Compound, Symmetry, Case, Method, Remark, ¹⁴N isotropic hyperfine coupling constant [MHz], ¹⁴N anisotropic hyperfine constant b (A∥ = a + 2b) [MHz]
β-silicon nitride, P6_3/m, "Ti_i, charge +2, spin 1, about S6 symmetry, nucleus: N with 3 Si at 1.73 to 1.75 Å, 3.25 Å from the atom with the most spin, mean of 6 alike", r²SCAN on HSE06 geometries, in a test radical the isotropic part was over 25% off the all-electron value, 0.88, 0.34